CsZnAlF6 in Pnma was studied in DFT-r2SCAN, where its shear modulus equals 35 GPa and its Young's modulus equals 86 GPa.
Within G0W0 with spin-orbit coupling, BiGa2Se4 in P4/nnc is found to have a calculated band gap of 2.41 eV.
Within r²SCAN+rVV10, Ca2Zn3Ge in P-6m2 is found to have a calculated band gap of 0.00 eV.
Within the RPA on formation and cohesion (on r²SCAN's orbitals), CdSn2As2 in R-3m is found to have a cohesive energy by the RPA of 2.73 eV per atom.
RuGa3 (111) in P42/mnm (another cut) was studied in DFT-r2SCAN (remark: may be polar), where its surface energy equals 1.39 J/m2.
SnV2O6 in P42/mnm (transition: Curie) was studied in HSE06 fit to orders, Monte Carlo, where its Curie temperature by the fit to orders in HSE06 equals 12 K.
Within DFT-r2SCAN, TaFeP (210) in Pnma (no spin) is found to have a surface energy of 2.41 J/m2.
Gd4Ga2O9 in P21/c was studied in r²SCAN (on a learned potential's structures, which DFT didn't relax again where its forces were small, with any size correction from that potential's own relaxations), where its migration barrier for interstitial Cu along the easiest path equals 0.745 eV.
Within DFT-r2SCAN, the point defect V_Sc (q = 0) in Sc4AgCd3 in P4/mmm is found to have a change of the net moment by a vacancy of 0.00 μB.
ScMnRh2 in P4/mmm was studied in DFT-r2SCAN, where its formation energy equals -0.80 eV/atom.
MoPt3Si4 in Pnma was studied in a learned potential, quasi-harmonic to first order, on a structure that the potential relaxed and DFT didn't, where its thermal expansion along c at 300 K by a learned potential equals 9.3 10⁻⁶/K.
Li3Ag3Sn (12-30) in P63/m was studied in r²SCAN+rVV10, where its work function equals 3.99 eV.
Within DFT-r2SCAN, Bi31RhO32Se16 in P4mm is found to have a largest atomic moment of 2.16 μB, a magnetisation of 0.00 T and a lead of parallel spins over the best other order of -5 meV per magnetic atom.
Cs2SeS in P21/c was studied in TASK, where its calculated excess of the least direct gap over the band gap in TASK equals 0.05 eV.
Within DFT-HSE06, calcite-type VBO3 is found to have a calculated band gap of 2.81 eV.
Within r²SCAN, with faces that a learned potential relaxed and DFT didn't, Zr3PdGa3 in C2/m is found to have a formation energy of a 5 nm particle, from slabs that a learned potential relaxed and DFT didn't of -0.451 eV per atom.
Gd2Os (001) in Pnma was studied in r²SCAN+rVV10, where its work function equals 3.02 eV.
Within DFT-r2SCAN, CuGa7Si8O28 in P1 is found to have a shear modulus of 69 GPa and a Young's modulus of 176 GPa.
Within band alignment (HSE06, as a correction to r²SCAN), Gd2Mo3O12 (11-1) in C2/c (remark: about 0.7 eV more on a face of like energy) is found to have a barrier for electrons from GaAs by HSE06 of -0.93 eV and a limiting barrier from GaAs by HSE06 at the most stable face of -0.93 eV.
half-Heusler NbCoSn was studied in r²SCAN+rVV10, where its shear modulus equals 88 GPa and its Young's modulus equals 225 GPa.
Within DFT-r2SCAN, CuPt-ordered GaAlAs2 (10-11) in R3m (remark: may be polar) is found to have a surface energy of 1.00 J/m2.
Mn3Si in I4/mmm was studied in DFT-r2SCAN, where its elongation of the equilibrium shape equals 1, its flatness of the equilibrium shape equals 1.02, its mean surface energy of the equilibrium shape equals 1.938 J/m², its formation energy of a 5 nm particle equals -0.096 eV per atom and its sphericity of the equilibrium shape equals 0.93.
The (100) surface of Ti3AlN in Pm-3m was studied in DFT-r2SCAN, where its adsorption energy of whole H2O in r2SCAN equals -0.94 eV.
Ca16Zr15WO48 in P-1 was studied in DFT-PBEsol, where its bulk modulus equals 161 GPa.